Computed values

Mn$_{2}$ZnIn (P4/mmm)
functional: r2SCAN
In 5p orbital occupancy per atom: 3.1
centroid of the occupied In 5p PDOS (E$_{F}$ = 0): -3.42 eV

Ba$_{6}$PtP (C2/m)
functional: r²SCAN+rVV10
Ba 5p orbital occupancy per atom: 6.0
centroid of the occupied Ba 5p PDOS (E$_{F}$ = 0): -14.45 eV
Pt 5d orbital occupancy per atom: 9.5
centroid of the occupied Pt 5d PDOS (E$_{F}$ = 0): -3.13 eV
P 3p orbital occupancy per atom: 5.0
centroid of the occupied P 3p PDOS (E$_{F}$ = 0): -2.08 eV

VPd$_{5}$ (Amm2)
functional: r2SCAN
V 3d orbital occupancy per atom: 3.7
centroid of the occupied V 3d PDOS (E$_{F}$ = 0): -2.10 eV
Pd 4d orbital occupancy per atom: 9.3
centroid of the occupied Pd 4d PDOS (E$_{F}$ = 0): -2.93 eV

Ti$_{6}$CO$_{2}$N$_{3}$ (C2/m)
functional: r2SCAN
Ti 3d orbital occupancy per atom: 2.5
centroid of the occupied Ti 3d PDOS (E$_{F}$ = 0): -3.82 eV
C 2p orbital occupancy per atom: 3.4
centroid of the occupied C 2p PDOS (E$_{F}$ = 0): -4.17 eV
O 2p orbital occupancy per atom: 5.0
centroid of the occupied O 2p PDOS (E$_{F}$ = 0): -6.90 eV

Ba$_{2}$RhSbO$_{6}$ (Fm$\bar{3}$m)
functional: r2SCAN
Ba 5p orbital occupancy per atom: 5.9
centroid of the occupied Ba 5p PDOS (E$_{F}$ = 0): -11.21 eV
Rh 4d orbital occupancy per atom: 7.3
centroid of the occupied Rh 4d PDOS (E$_{F}$ = 0): -2.40 eV
Sb 5s orbital occupancy per atom: 0.6
centroid of the occupied Sb 5s PDOS (E$_{F}$ = 0): -9.30 eV

C12H12AgN3O5 (P-1)
functional: r²SCAN+rVV10
Ag 4d orbital occupancy per atom: 9.9
occupied Ag 4d band center relative to the valence band maximum: -1.53 eV
C 2p orbital occupancy per atom: 2.7
occupied C 2p band center relative to the valence band maximum: -5.73 eV
O 2p orbital occupancy per atom: 4.5
occupied O 2p band center relative to the valence band maximum: -4.35 eV

C$_{14}$H$_{14}$CoN$_{2}$O$_{4}$ (P$\bar{1}$)
functional: r²SCAN+rVV10
N 2p orbital occupancy per atom: 3.4
occupied N 2p band center relative to the valence band maximum: -5.42 eV
H 1s orbital occupancy per atom: 0.6
occupied H 1s band center relative to the valence band maximum: -6.58 eV
Co 3d orbital occupancy per atom: 7.2
occupied Co 3d band center relative to the valence band maximum: -1.86 eV

Na$_{3}$PuTi$_{2}$Te$_{6}$ (C2/m)
functional: r²SCAN+rVV10
Pu 6d orbital occupancy per atom: 2.2
Pu 5f orbital occupancy per atom: 5.4
centroid of the occupied Pu 5f PDOS (E$_{F}$ = 0): -0.87 eV
Ti 3d orbital occupancy per atom: 2.7
centroid of the occupied Ti 3d PDOS (E$_{F}$ = 0): -1.88 eV
Te 5s orbital occupancy per atom: 1.7

Cr$_{2}$TiTe$_{4}$ (C2/m)
functional: r²SCAN+rVV10
Cr 3d orbital occupancy per atom: 4.9
centroid of the occupied Cr 3d PDOS (E$_{F}$ = 0): -2.41 eV
Ti 3d orbital occupancy per atom: 2.9
centroid of the occupied Ti 3d PDOS (E$_{F}$ = 0): -1.87 eV
Te 5s orbital occupancy per atom: 1.8
centroid of the occupied Te 5s PDOS (E$_{F}$ = 0): -11.69 eV

Ag$_{12}$Zn$_{2}$Ga$_{5}$ (C2/m)
functional: r2SCAN
Ag 4d orbital occupancy per atom: 9.8
centroid of the occupied Ag 4d PDOS (E$_{F}$ = 0): -5.23 eV
Zn 3d orbital occupancy per atom: 10
centroid of the occupied Zn 3d PDOS (E$_{F}$ = 0): -7.79 eV
Ga 4s orbital occupancy per atom: 1.4
centroid of the occupied Ga 4s PDOS (E$_{F}$ = 0): -6.30 eV

MgZrPt4Zn2 (P4/mmm)
functional: r2SCAN
Zr 4d orbital occupancy per atom: 3.1
centroid of the occupied Zr 4d PDOS (E$_{F}$ = 0): -3.55 eV
Pt 5d orbital occupancy per atom: 9.2
centroid of the occupied Pt 5d PDOS (E$_{F}$ = 0): -3.58 eV
Zn 3d orbital occupancy per atom: 10
centroid of the occupied Zn 3d PDOS (E$_{F}$ = 0): -7.48 eV

Pd$_{8}$Sn$_{2}$B (Immm)
functional: r2SCAN
Pd 4d orbital occupancy per atom: 9.3
centroid of the occupied Pd 4d PDOS (E$_{F}$ = 0): -2.97 eV
Sn 5s orbital occupancy per atom: 1.3
centroid of the occupied Sn 5s PDOS (E$_{F}$ = 0): -8.13 eV
Sn 5p orbital occupancy per atom: 2.5
centroid of the occupied Sn 5p PDOS (E$_{F}$ = 0): -4.04 eV

Mg$_{3}$Ag$_{4}$Al (R$\bar{3}$m)
functional: r2SCAN
Ag 4d orbital occupancy per atom: 9.8
centroid of the occupied Ag 4d PDOS (E$_{F}$ = 0): -5.63 eV
Al 3p orbital occupancy per atom: 3.2
centroid of the occupied Al 3p PDOS (E$_{F}$ = 0): -3.22 eV

Y$_{2}$Fe$_{17}$C$_{2}$ (C2/m)
functional: r2SCAN
Y 4d orbital occupancy per atom: 2.3
centroid of the occupied Y 4d PDOS (E$_{F}$ = 0): -2.58 eV
Fe 3d orbital occupancy per atom: 6.7
centroid of the occupied Fe 3d PDOS (E$_{F}$ = 0): -2.60 eV
C 2p orbital occupancy per atom: 3.5
centroid of the occupied C 2p PDOS (E$_{F}$ = 0): -4.57 eV

Y$_{4}$AuZn$_{3}$ (P4/mmm)
functional: r2SCAN
Y 4d orbital occupancy per atom: 2.4
centroid of the occupied Y 4d PDOS (E$_{F}$ = 0): -1.92 eV
Au 5d orbital occupancy per atom: 9.6
centroid of the occupied Au 5d PDOS (E$_{F}$ = 0): -5.13 eV
Zn 3d orbital occupancy per atom: 9.9
centroid of the occupied Zn 3d PDOS (E$_{F}$ = 0): -7.20 eV

Rb4AuHBr2 (P2/m)
functional: r²SCAN+rVV10
Rb 4p orbital occupancy per atom: 6.0
occupied Rb 4p band center relative to the valence band maximum: -10.42 eV
Au 5d orbital occupancy per atom: 10
occupied Au 5d band center relative to the valence band maximum: -1.88 eV
H 1s orbital occupancy per atom: 1.6
occupied H 1s band center relative to the valence band maximum: -0.10 eV

Ni7InGe2 (I4/mmm)
functional: r2SCAN
Ni 3d orbital occupancy per atom: 8.9
centroid of the occupied Ni 3d PDOS (E$_{F}$ = 0): -1.86 eV
In 5s orbital occupancy per atom: 1.3
centroid of the occupied In 5s PDOS (E$_{F}$ = 0): -6.81 eV
In 5p orbital occupancy per atom: 2.5
centroid of the occupied In 5p PDOS (E$_{F}$ = 0): -3.77 eV

caoxite (CaC$_{2}$O$_{4}$·3H$_{2}$O)
functional: r²SCAN+rVV10
H 1s orbital occupancy per atom: 0.4
occupied H 1s band center relative to the valence band maximum: -6.71 eV
C 2p orbital occupancy per atom: 1.9
occupied C 2p band center relative to the valence band maximum: -6.00 eV
O 2p orbital occupancy per atom: 4.9
occupied O 2p band center relative to the valence band maximum: -3.19 eV

Zr$_{2}$Pt$_{9}$In (P4/mmm)
functional: r2SCAN
In 5p orbital occupancy per atom: 2.1
centroid of the occupied In 5p PDOS (E$_{F}$ = 0): -4.76 eV

KCr$_{2}$F$_{12}$ (P$\bar{1}$)
functional: r²SCAN+U+rVV10
K 3p orbital occupancy per atom: 6.0
centroid of the occupied K 3p PDOS (E$_{F}$ = 0): -10.09 eV
Cr 3d orbital occupancy per atom: 3.6
centroid of the occupied Cr 3d PDOS (E$_{F}$ = 0): -5.25 eV
F 2p orbital occupancy per atom: 5.4
centroid of the occupied F 2p PDOS (E$_{F}$ = 0): -3.24 eV

Nb$_{2}$PtBe$_{2}$ (P4/mbm)
functional: r2SCAN
Nb 4d orbital occupancy per atom: 4.1
centroid of the occupied Nb 4d PDOS (E$_{F}$ = 0): -2.31 eV
Pt 5d orbital occupancy per atom: 8.6
centroid of the occupied Pt 5d PDOS (E$_{F}$ = 0): -4.20 eV

kremersite ((NH$_{4}$)$_{2}$FeCl$_{5}$·H$_{2}$O)
functional: r²SCAN+U+rVV10
N 2p orbital occupancy per atom: 4.2
occupied N 2p band center relative to the valence band maximum: -7.57 eV
H 1s orbital occupancy per atom: 0.4
occupied H 1s band center relative to the valence band maximum: -7.60 eV
Fe 3d orbital occupancy per atom: 5.7
occupied Fe 3d band center relative to the valence band maximum: -5.84 eV

ordered In$_{0.75}$Al$_{0.25}$ (P4/mmm)
functional: r2SCAN
In 5s orbital occupancy per atom: 1.3
centroid of the occupied In 5s PDOS (E$_{F}$ = 0): -4.63 eV
In 5p orbital occupancy per atom: 1.8
centroid of the occupied In 5p PDOS (E$_{F}$ = 0): -3.81 eV
Al 3p orbital occupancy per atom: 1.8
centroid of the occupied Al 3p PDOS (E$_{F}$ = 0): -4.05 eV

Mg2Zn2In (P4/mbm)
functional: r2SCAN
Zn 3d orbital occupancy per atom: 10
centroid of the occupied Zn 3d PDOS (E$_{F}$ = 0): -7.76 eV
In 5s orbital occupancy per atom: 1.6
centroid of the occupied In 5s PDOS (E$_{F}$ = 0): -5.92 eV
In 5p orbital occupancy per atom: 3.5
centroid of the occupied In 5p PDOS (E$_{F}$ = 0): -2.90 eV

Ti$_{4}$TaAl$_{3}$ (P4/mmm)
functional: r2SCAN
Ti 3d orbital occupancy per atom: 2.9
centroid of the occupied Ti 3d PDOS (E$_{F}$ = 0): -1.45 eV
Ta 5d orbital occupancy per atom: 4.2
centroid of the occupied Ta 5d PDOS (E$_{F}$ = 0): -1.86 eV
Al 3p orbital occupancy per atom: 2.5
centroid of the occupied Al 3p PDOS (E$_{F}$ = 0): -2.85 eV

CsNaAg$_{2}$Cl$_{4}$ (I222)
functional: r²SCAN+rVV10
Cs 5p orbital occupancy per atom: 6.0
occupied Cs 5p band center relative to the valence band maximum: -7.19 eV
Ag 4d orbital occupancy per atom: 9.8
occupied Ag 4d band center relative to the valence band maximum: -2.76 eV
Cl 3p orbital occupancy per atom: 5.7
occupied Cl 3p band center relative to the valence band maximum: -2.72 eV

La6Pt3C (P21/c)
functional: r2SCAN
La 5d orbital occupancy per atom: 2.0
centroid of the occupied La 5d PDOS (E$_{F}$ = 0): -2.15 eV
La 4f orbital occupancy per atom: 0.2
centroid of the occupied La 4f PDOS (E$_{F}$ = 0): -2.12 eV
Pt 5d orbital occupancy per atom: 8.9
centroid of the occupied Pt 5d PDOS (E$_{F}$ = 0): -3.52 eV

Ca$_{6}$Ni$_{2}$Sn (Immm)
functional: r2SCAN
Ni 3d orbital occupancy per atom: 9.1
centroid of the occupied Ni 3d PDOS (E$_{F}$ = 0): -1.43 eV
Sn 5s orbital occupancy per atom: 1.8
centroid of the occupied Sn 5s PDOS (E$_{F}$ = 0): -7.02 eV
Sn 5p orbital occupancy per atom: 4.3
centroid of the occupied Sn 5p PDOS (E$_{F}$ = 0): -1.58 eV

YbLuRh4 (F-43m)
functional: r2SCAN
Yb 5d orbital occupancy per atom: 2.0
centroid of the occupied Yb 5d PDOS (E$_{F}$ = 0): -2.74 eV
Yb 4f orbital occupancy per atom: 13.7
centroid of the occupied Yb 4f PDOS (E$_{F}$ = 0): -0.55 eV
Lu 5d orbital occupancy per atom: 1.9
centroid of the occupied Lu 5d PDOS (E$_{F}$ = 0): -2.54 eV

ZrIrGa (Pnma)
functional: r2SCAN
Zr 4d orbital occupancy per atom: 2.9
centroid of the occupied Zr 4d PDOS (E$_{F}$ = 0): -2.79 eV
Ir 5d orbital occupancy per atom: 8.0
centroid of the occupied Ir 5d PDOS (E$_{F}$ = 0): -3.19 eV
Ga 4s orbital occupancy per atom: 1.1
centroid of the occupied Ga 4s PDOS (E$_{F}$ = 0): -7.38 eV

Rb$_{4}$Ce$_{3}$ThS$_{8}$ (R$\bar{3}$m)
functional: r²SCAN+rVV10
Th 5f orbital occupancy per atom: 0.6
centroid of the occupied Th 5f PDOS (E$_{F}$ = 0): -3.76 eV
S 3p orbital occupancy per atom: 4.8
centroid of the occupied S 3p PDOS (E$_{F}$ = 0): -4.14 eV

K2Hg3V2O8(OH)2 (C2/m)
functional: r2SCAN
O 2p orbital occupancy per atom: 5.0
occupied O 2p band center relative to the valence band maximum: -2.34 eV
H 1s orbital occupancy per atom: 0.3
occupied H 1s band center relative to the valence band maximum: -6.38 eV